Calculated properties

Compound, Case, Functional, Remark, Result
free-standing (111) slab of polar orthorhombic (Pca21) ZrO2 with 6 cation layers, "P along c, 1 × (+OH⁻ positive face, +H⁺ negative face), 2 La-for-Zr substitution and 1 V_O per 46 Å² surface cell, dopants in the inner middle layers", r2SCAN on r2SCAN+rVV10 geometries, not checked against measurements; the doped film is only metastable, "La dissolution energy from hexagonal-phase La2O3, with monoclinic ZrO2 as by-product 0.378 eV per La"
vacuum-separated Hf0.5Zr0.5O2 (101) slab containing 6 cation planes and constructed from the tetragonal structure (space group P42/nmc), "indexed on a 3.6 × 3.6 × 5.2 Å cell, Hf and Zr in alternate planes, with 2 H2O taken up on each face, doped with 2 La for Hf and 1 O vacancy per 45 Å² cell, dopants in the second cation layer at the face with the higher vacuum level before doping", LDA on r2SCAN+rVV10 geometries, not checked against measurements, "La dissolution energy from hexagonal-phase La2O3, with monoclinic HfO2 as by-product -0.343 eV per La"
"free-standing HfO2 slab (parent phase: monoclinic P21/c, orientation: (-111), cation layers: 6)", "2 H2O adsorbed per face, 2 La for Hf and 1 O vacancy per 44 Å² cell, dopants in the second cation layer", r2SCAN+rVV10, not checked against measurements, "La dissolution energy from hexagonal-phase La2O3, with monoclinic HfO2 as by-product 0.919 eV per La"